Rh-on-Rh(211) thermal ALD with bis(ethylene)(cyclopentadienyl)rhodium dosed before HCOOH in each cycle, doses: 10 Pa for 2 s then 100 Pa for 10 s, with 5 s purges by a mean-field microkinetic model on RPBE//rev-vdW-DF2 (worse than guessing on published processes) (remark: this model missed its lab check; every site acts as a step edge in the model; the precursor already loosens a ligand as it lands; the model has no sink for the precursor's carbon, so any that stays limits growth; self-limited growth) => net Rh GPC at 300 °C 0.73 atoms/nm², net Rh GPC at 400 °C 0.91 atoms/nm²